First-principles data

TaKSe$_{3}$ (No. 62)
functional: r2SCAN+rVV10
formation energy from the elements: -1.09 eV atom⁻¹